Calculated properties

compound & theory & valence offset (film less substrate) [eV] & conduction offset (film less substrate) [eV] \\
\hline
Pnma LaInO3(110) on P63/mmc MoSe2(0001) & r²SCAN+rVV10 with HSE06 band edges & -0.830 & 2.12 \\